Calculated properties

## reaction Al(N(CH3)2)* → Al* + N(CH3)2* on Al/Rh-terminated RhAl(110) precovered with 15.8 Al per nm², surface cell area 1.01 nm²
rev-vdW-DF2 results
remark: the surface itself rearranges
r(Al···N) of the scissile bond in the transition structure: 3.04 angstrom
modulus of the imaginary harmonic frequency of the transition structure on a rigid slab: 58 cm-1
ZPE difference between transition state and initial state: -0.04 eV